Simulation summary

ordered Sn₀.₅Ge₀.₅ in P6₃mc, neutral vacant Sn site, in the germanium-rich limit, using a cell of 36 atoms by PBEsol → defect formation energy 2.35 eV